Computed values

| Formula | Space group | System | Method | Smallest eigenvalue of the on-site force-constant matrix of Cu [eV/Å²] | Cu self-force constant in the principal direction of intermediate stiffness [eV/Å²] | on-site spring constant k_max of copper in the direction of greatest stiffness [eV/Å²] |
|---|---|---|---|---|---|---|
| alpha-Al₂O₃ | No. 167 | copper replacing aluminum, neutral charge state, spin magnetic moment 2 μ_B | DFT (PBEsol) | 18.1 | 21.2 | 21.2 |